Calculated properties

compound & symmetry & method & average Drude plasma frequency [eV] \\
\hline
Pr2PtSi3 & P6/mmm & r²SCAN+rVV10, from the Fermi surface & 3.38 \\
Lu$_2$Ir$_2$Al & Immm, #71 & PBEsol, from the Fermi surface & 3.82 \\